Calculated properties

crystalline Ru gate electrode on a-Al2O3, with 4.5 interfacial O atoms per nm² / r²SCAN with HSE06 band edges (remark: a learned potential made the glass; doubtful) / hole barrier: 3.091 eV